Calculated properties

crystal & case & functional & remark & transition level above valence band of monolayer WS2 (+2/0) [eV] \\
\hline
V_O with NH added near the interface between amorphous HfO2 and monolayer WS2 & 1.1 angstroms inside the HfO2 (amorphous) from interface 1 & HISS & one site in one model; the passivant doesn't stay bonded at the defect; the same calculation in HSE06 missed its lab check & 0.97 \\